Computed values

gas-phase ligand exchange between SiH2I2 and BBr3 to form SiHBrI2 and BHBr2
functional: transition-state theory with Eckart tunneling on r2SCAN-D4//ωB97X-D3(BJ)
remark: not checked against measurements
log₁₀ of the rate coefficient in cm³ molecule⁻¹ s⁻¹ at 100 °C in the high-pressure limit: -25.6
log₁₀ of the rate coefficient in cm³ molecule⁻¹ s⁻¹ at 200 °C in the high-pressure limit: -23.5
log₁₀ of the rate coefficient in cm³ molecule⁻¹ s⁻¹ at 300 °C in the high-pressure limit: -22.2
log₁₀ of the rate coefficient in cm³ molecule⁻¹ s⁻¹ at 400 °C in the high-pressure limit: -21.2

gas-phase ligand exchange (hfac)Ir(CO)2 + HCl → IrCl(CO)2 + hfacH, Hhfac: hexafluoroacetylacetone (enol), hfac: hexafluoroacetylacetonate
functional: transition-state theory with Eckart tunneling on PW6B95-D3(BJ)//ωB97X-D3(BJ)
remark: the same calculation in ωB97M-V missed its lab check on rates
log₁₀ of the rate coefficient in cm³ molecule⁻¹ s⁻¹ at 100 °C in the high-pressure limit: -24.1
log₁₀ of the rate coefficient in cm³ molecule⁻¹ s⁻¹ at 200 °C in the high-pressure limit: -21.7
log₁₀ of the rate coefficient in cm³ molecule⁻¹ s⁻¹ at 300 °C in the high-pressure limit: -20.1
log₁₀ of the rate coefficient in cm³ molecule⁻¹ s⁻¹ at 400 °C in the high-pressure limit: -19.0

protonolysis reaction InF3(g) + PH3(g) → In(PH2)F2(g) + HF(g)
functional: transition-state theory with Eckart tunneling on r2SCAN-D4//ωB97X-D3(BJ)
remark: the same calculation in ωB97M-V missed its lab check on rates
log₁₀ of the rate coefficient in cm³ molecule⁻¹ s⁻¹ at 100 °C in the high-pressure limit: -12.4
log₁₀ of the rate coefficient in cm³ molecule⁻¹ s⁻¹ at 200 °C in the high-pressure limit: -12.6
log₁₀ of the rate coefficient in cm³ molecule⁻¹ s⁻¹ at 300 °C in the high-pressure limit: -12.6
log₁₀ of the rate coefficient in cm³ molecule⁻¹ s⁻¹ at 400 °C in the high-pressure limit: -12.6

the gas-phase ligand exchange Al(N(CH3)2)3 + Si2H6 → AlH(N(CH3)2)2 + CH3N(CH3)SiH2SiH3
functional: transition-state theory with Eckart tunneling on ωB97M-V//ωB97X-D3(BJ)
remark: not checked against measurements
log₁₀ of the rate coefficient in cm³ molecule⁻¹ s⁻¹ at 100 °C in the high-pressure limit: -17.7
log₁₀ of the rate coefficient in cm³ molecule⁻¹ s⁻¹ at 200 °C in the high-pressure limit: -17.1
log₁₀ of the rate coefficient in cm³ molecule⁻¹ s⁻¹ at 300 °C in the high-pressure limit: -16.8
log₁₀ of the rate coefficient in cm³ molecule⁻¹ s⁻¹ at 400 °C in the high-pressure limit: -16.5

the gas-phase silylation Sn(N(CH3)2)4 + Si2H6 → Sn(N(CH3)2)3(SiH3) + SiH3N(CH3)2
functional: transition-state theory with Eckart tunneling on PBE0-D3(BJ)//ωB97X-D3(BJ)
remark: not checked against measurements
log₁₀ of the rate coefficient in cm³ molecule⁻¹ s⁻¹ at 100 °C in the high-pressure limit: -26.5
log₁₀ of the rate coefficient in cm³ molecule⁻¹ s⁻¹ at 200 °C in the high-pressure limit: -24.2
log₁₀ of the rate coefficient in cm³ molecule⁻¹ s⁻¹ at 300 °C in the high-pressure limit: -22.7
log₁₀ of the rate coefficient in cm³ molecule⁻¹ s⁻¹ at 400 °C in the high-pressure limit: -21.6

gas-phase reaction MoO2(acac)2 + SiH(NH2)3 → MoH(O)2(acac) + Si(NH2)3(OC(CH3)(CHC(O)(CH3))), second reactant: a molecular model of a hydride on nitride; surface modeled: silicon nitride; acac: acetylacetonate
functional: transition-state theory with Eckart tunneling on PW6B95-D3(BJ)//ωB97X-D3(BJ) (ωB97X-V for some structures)
remark: not checked against measurements; part of the path wasn't followed, so the barrier may be higher
log₁₀ of the rate coefficient in cm³ molecule⁻¹ s⁻¹ at 100 °C in the high-pressure limit: -30.8
log₁₀ of the rate coefficient in cm³ molecule⁻¹ s⁻¹ at 200 °C in the high-pressure limit: -27.6
log₁₀ of the rate coefficient in cm³ molecule⁻¹ s⁻¹ at 300 °C in the high-pressure limit: -25.6
log₁₀ of the rate coefficient in cm³ molecule⁻¹ s⁻¹ at 400 °C in the high-pressure limit: -24.1

gas-phase ligand exchange between CoCl2 and SiH(CH3)3 to form CoHCl and SiCl(CH3)3
functional: transition-state theory with Eckart tunneling on PW6B95-D3(BJ)//ωB97X-D3(BJ)
remark: not checked against measurements
log₁₀ of the rate coefficient in cm³ molecule⁻¹ s⁻¹ at 100 °C in the high-pressure limit: -20.1
log₁₀ of the rate coefficient in cm³ molecule⁻¹ s⁻¹ at 200 °C in the high-pressure limit: -18.7
log₁₀ of the rate coefficient in cm³ molecule⁻¹ s⁻¹ at 300 °C in the high-pressure limit: -17.8
log₁₀ of the rate coefficient in cm³ molecule⁻¹ s⁻¹ at 400 °C in the high-pressure limit: -17.2

the gas-phase ligand exchange SiHBr3 + AlH3 → SiH2Br2 + AlH2Br
functional: transition-state theory with Eckart tunneling on PW6B95-D3(BJ)//ωB97X-D3(BJ)
remark: not checked against measurements; overstated, as the saddle lies below the reactants
log₁₀ of the rate coefficient in cm³ molecule⁻¹ s⁻¹ at 100 °C in the high-pressure limit: -13.3
log₁₀ of the rate coefficient in cm³ molecule⁻¹ s⁻¹ at 200 °C in the high-pressure limit: -13.4
log₁₀ of the rate coefficient in cm³ molecule⁻¹ s⁻¹ at 300 °C in the high-pressure limit: -13.4
log₁₀ of the rate coefficient in cm³ molecule⁻¹ s⁻¹ at 400 °C in the high-pressure limit: -13.4

gas-phase reaction HfCpCl3 + Si(OCH3)(OSiH3)3 → Hf(CH3O)Cl3 + Si(OSiH3)3(cyclo[CHCHCHCHCH]), second reactant: a molecular model of a methoxy group; surface modeled: silica
functional: transition-state theory with Eckart tunneling on PW6B95-D3(BJ)//ωB97X-D3(BJ)
remark: not checked against measurements; another of the model's groups binds in the highest saddle, which may lie too low
log₁₀ of the rate coefficient in cm³ molecule⁻¹ s⁻¹ at 100 °C in the high-pressure limit: -34.8
log₁₀ of the rate coefficient in cm³ molecule⁻¹ s⁻¹ at 200 °C in the high-pressure limit: -31.3
log₁₀ of the rate coefficient in cm³ molecule⁻¹ s⁻¹ at 300 °C in the high-pressure limit: -28.9
log₁₀ of the rate coefficient in cm³ molecule⁻¹ s⁻¹ at 400 °C in the high-pressure limit: -27.2

the gas-phase protolysis SiI(CH3)2(N(CH3)2) + HI → SiI2(CH3)(N(CH3)2) + CH4
functional: transition-state theory with Eckart tunneling on PBE0-D3(BJ)//ωB97X-D3(BJ)
remark: the same calculation in ωB97M-V missed its lab check on rates
log₁₀ of the rate coefficient in cm³ molecule⁻¹ s⁻¹ at 100 °C in the high-pressure limit: -35.5
log₁₀ of the rate coefficient in cm³ molecule⁻¹ s⁻¹ at 200 °C in the high-pressure limit: -30.9
log₁₀ of the rate coefficient in cm³ molecule⁻¹ s⁻¹ at 300 °C in the high-pressure limit: -27.9
log₁₀ of the rate coefficient in cm³ molecule⁻¹ s⁻¹ at 400 °C in the high-pressure limit: -25.8

gas-phase reaction of SiH(N(CH3)2)3 and BH3 yielding SiH2(N(CH3)2)2 and BH2N(CH3)2
functional: transition-state theory with Eckart tunneling on PBE0-D3(BJ)//ωB97X-D3(BJ)
remark: not checked against measurements; overstated, as the saddle lies below the reactants
log₁₀ of the rate coefficient in cm³ molecule⁻¹ s⁻¹ at 100 °C in the high-pressure limit: -9.2
log₁₀ of the rate coefficient in cm³ molecule⁻¹ s⁻¹ at 200 °C in the high-pressure limit: -9.2
log₁₀ of the rate coefficient in cm³ molecule⁻¹ s⁻¹ at 300 °C in the high-pressure limit: -9.6
log₁₀ of the rate coefficient in cm³ molecule⁻¹ s⁻¹ at 400 °C in the high-pressure limit: -10.1

WOCl4(g) + CH3C(O)OH(g) → WO(CH3C(O)O)Cl3(g) + HCl(g)
functional: transition-state theory with Eckart tunneling on CCSD(T)//ωB97X-D3(BJ)
remark: the same calculation in ωB97M-V missed its lab check on rates; overstated, as the saddle lies below the reactants; its basis overbinds saddles with such heavy atoms, so the barrier is probably too low
log₁₀ of the rate coefficient in cm³ molecule⁻¹ s⁻¹ at 100 °C in the high-pressure limit: -12.4
log₁₀ of the rate coefficient in cm³ molecule⁻¹ s⁻¹ at 200 °C in the high-pressure limit: -12.8
log₁₀ of the rate coefficient in cm³ molecule⁻¹ s⁻¹ at 300 °C in the high-pressure limit: -13.1
log₁₀ of the rate coefficient in cm³ molecule⁻¹ s⁻¹ at 400 °C in the high-pressure limit: -13.3